Q: What does rev-vdW-DF2//r2SCAN+rVV10 give for tricarbonyl(trimethylenemethane)ruthenium adsorbed on a full inhibitor layer of aniline (bound by aniline + OH* → C6H6N* + H2O; 4.5 per nm²) on a-Al$_2$O$_3$ slab with 7.2 surface OH per nm² (1.11 nm² cell) (remark: not checked against measurements; one patch of a glass that a learned potential made; the slab has a lower form)?
A: The molecular adsorption energy (negative if bound) is -0.42 eV.

Q: What does RPBE//r2SCAN+rVV10 give for butanoic acid adsorbed on bare Mo(110) (1.12 nm² cell) (remark: not checked against measurements)?
A: The molecular adsorption energy (negative if bound) is -0.40 eV.